We ran r2SCAN with a full core hole on an O atom (neighbours Ga at 1.84 Å (which has 4 O), Ga at 1.89 Å (4 O), Ga at 1.92 Å (4 O)) in amorphous InGaZnO$_4$ with a low mass density of 4.75 g cm⁻³ (quenched structure 7, no defects, broadening of 1 eV, energy axis shifted so the ZnO peak matches experiment) (remark: such values missed their lab check; a learned potential made the glass) and found that its leading-edge position of the O K-edge XAS at σ$_{abs}$ = 0.25 Mb is 532.92 eV, its center of mass of the O K-edge XAS spectrum between 528 and 548 eV is 538.58 eV and its O K-edge absorption peak energy (single peak) is 536.1 eV.

When an O atom (neighbours Ga at 1.84 Å (which has 4 O), In at 2.07 Å (5 O), In at 2.16 Å (6 O)) in In-Ga-O in the amorphous phase (In:Ga at. ratio 1:2) (quenched structure 7, no defects, broadening of 1 eV, energy axis shifted so the ZnO peak matches experiment) is calculated with r2SCAN with half a core hole (remark: such values missed their lab check; a learned potential made the glass), the leading-edge position of the O K-edge XAS at σ$_{abs}$ = 0.25 Mb is 531.92 eV, the center of mass of the O K-edge XAS spectrum between 528 and 548 eV is 538.75 eV, the O K-edge XAS peak position (1st of 3 peaks) is 534.2 eV, the energy of the 2nd of 3 peaks in the O K-edge XANES is 537.6 eV and the position of the 3rd of 3 oxygen K-edge X-ray absorption peaks is 539.4 eV.

When an O atom (neighbours Ga at 1.83 Å (which has 5 O), Zn at 1.84 Å (4 O), Zn at 1.97 Å (4 O)) in Ga-Zn-O in the amorphous phase (Ga:Zn at. ratio 2:1) (defect-free melt-quenched model 8, after rearrangement to a lower-energy configuration, 1 eV broadening, energies calibrated against the measured peak of ZnO) is calculated with LAK with a full core hole on r2SCAN geometries (remark: such values missed their lab check; a learned potential made the glass), the leading-edge position of the O K-edge XAS at σ$_{abs}$ = 0.25 Mb is 531.94 eV, the center of mass of the O K-edge XAS spectrum between 528 and 548 eV is 538.84 eV, the O K-edge XAS peak position (1st of 3 peaks) is 535.9 eV, the energy of the 2nd of 3 peaks in the O K-edge XANES is 540.8 eV and the position of the 3rd of 3 oxygen K-edge X-ray absorption peaks is 544.7 eV.

We ran r2SCAN with a full core hole on an O atom (neighbours Ga at 1.83 Å (which has 5 O), In at 2.04 Å (5 O), In at 2.18 Å (6 O)) in amorphous In-Ga-Zn oxide (In:Ga:Zn = 2:3:1) (defect-free, quenched sample 5, 1 eV broadening, energy scale calibrated to ZnO's measured peak) (remark: such values missed their lab check; a learned potential made the glass) and found that its leading-edge position of the O K-edge XAS at σ$_{abs}$ = 0.25 Mb is 531.65 eV, its center of mass of the O K-edge XAS spectrum between 528 and 548 eV is 538.79 eV, its O K-edge XAS peak position (1st of 4 peaks) is 532.9 eV, its energy of the 2nd of 4 peaks in the O K-edge XANES is 538.1 eV, its position of the 3rd of 4 oxygen K-edge X-ray absorption peaks is 540.5 eV and its O K-edge XANES peak energy (peak 4 of 4) is 546.2 eV.

We ran r2SCAN with a full core hole on an O atom (of a hydroxyl; neighbours Ga at 1.95 Å (which has 4 O), In at 2.20 Å (5 O), In at 2.35 Å (6 O); H at 0.990 Å; 0.99 Å from the defect) at interstitial H (charge +1; as a hydroxyl; nearest metals Ga at 2.4 Å, In at 2.5 Å, In at 2.8 Å, In at 2.9 Å and In at 3.0 Å) in a-In–Ga–Zn–O with cation ratio In:Ga:Zn = 3:2:1 (broadening of 1 eV, energy axis shifted so the ZnO peak matches experiment) (remark: such values missed their lab check; a learned potential made the glass) and found that its leading-edge position of the O K-edge XAS at σ$_{abs}$ = 0.25 Mb is 533.93 eV, its center of mass of the O K-edge XAS spectrum between 528 and 548 eV is 539.56 eV and its O K-edge absorption peak energy (single peak) is 537.1 eV.

We ran r2SCAN with half a core hole on an O atom (neighbours Ga at 1.81 Å (which has 4 O), Ga at 1.89 Å (5 O), Ga at 1.94 Å (5 O)) in glassy Ga$_2$O$_3$ (quenched structure 5, no defects, broadening of 1 eV, energy axis shifted so the ZnO peak matches experiment) (remark: such values missed their lab check; a learned potential made the glass) and found that its leading-edge position of the O K-edge XAS at σ$_{abs}$ = 0.25 Mb is 532.47 eV, its center of mass of the O K-edge XAS spectrum between 528 and 548 eV is 539.66 eV, its O K-edge XAS peak position (1st of 4 peaks) is 535.0 eV, its energy of the 2nd of 4 peaks in the O K-edge XANES is 537.3 eV, its position of the 3rd of 4 oxygen K-edge X-ray absorption peaks is 542.1 eV and its O K-edge XANES peak energy (peak 4 of 4) is 546.8 eV.

When an O atom (neighbours Zn at 1.92 Å (which has 4 O), Zn at 1.96 Å (4 O), In at 2.05 Å (5 O), In at 2.40 Å (6 O)) in In-Zn-O in the amorphous phase (In:Zn at. ratio 1:2) (quenched structure 7, no defects, broadening of 1 eV, energy axis shifted so the ZnO peak matches experiment) is calculated with r2SCAN with half a core hole (remark: such values missed their lab check; a learned potential made the glass), the leading-edge position of the O K-edge XAS at σ$_{abs}$ = 0.25 Mb is 531.49 eV, the center of mass of the O K-edge XAS spectrum between 528 and 548 eV is 539.09 eV, the O K-edge XAS peak position (1st of 3 peaks) is 534.2 eV, the energy of the 2nd of 3 peaks in the O K-edge XANES is 537.2 eV and the position of the 3rd of 3 oxygen K-edge X-ray absorption peaks is 545.9 eV.

When a hydroxyl's O at interstitial H (charge +1) in In-Ga-O in the amorphous phase (In:Ga at. ratio 2:1) is calculated with r2SCAN with half a core hole (remark: such values missed their lab check; a learned potential made the glass; some sites include a lasting rearrangement of the glass), the onset energy E$_{onset}$ of the O K absorption edge at 0.25 Mb (average of 33 site values, 1 eV broadening, calibrated against the measured ZnO peak) is 533.43 eV, the min E$_{onset}$ of the O K edge (33 sites, σ$_{abs}$ = 0.25 Mb, broadening 1 eV, aligned to exp. ZnO peak) is 532.55 eV, the max E$_{onset}$ of the O K edge (33 sites, σ$_{abs}$ = 0.25 Mb, broadening 1 eV, aligned to exp. ZnO peak) is 534.42 eV, the spread (1 s.d.) of the X-ray absorption onset at the oxygen K edge among 33 sites is 0.47 eV, the mean O K-edge absorption onset over the 7 sites bonded to 2 In (cross-section threshold 0.25 Mb, 1 eV broadening, calibrated to the measured ZnO peak) is 532.94 eV and the O K-edge absorption onset averaged over the 4 sites bonded to 2 In and 1 Ga (0.25 Mb threshold, 1 eV broadening, calibrated to the measured ZnO peak) is 533.56 eV.

We ran r2SCAN with a full core hole on an O atom (neighbours Ga at 1.92 Å (which has 4 O), Zn at 1.95 Å (4 O), Ga at 2.00 Å (5 O), Ga at 2.01 Å (4 O); 2.87 Å from the defect) at an O vacancy (charge 0; the missing O was bonded to 2 Ga; nearest metals Ga at 1.7 Å, Ga at 1.7 Å, Zn at 2.7 Å, Ga at 2.9 Å and Zn at 3.1 Å) in a-In–Ga–Zn–O with cation ratio In:Ga:Zn = 1:4:1 (broadening of 1 eV, energy axis shifted so the ZnO peak matches experiment) (remark: such values missed their lab check; a learned potential made the glass) and found that its leading-edge position of the O K-edge XAS at σ$_{abs}$ = 0.25 Mb is 532.78 eV, its center of mass of the O K-edge XAS spectrum between 528 and 548 eV is 539.08 eV, its O K-edge XAS peak position (1st of 2 peaks) is 535.1 eV and its energy of the 2nd of 2 peaks in the O K-edge XANES is 539.4 eV.